ordered W0.5Mo0.5S2, atomically thin sheet, -1% in-plane biaxial strain
functional: HSE06 hybrid DFT
valence band maximum below the vacuum level: 6.3 eV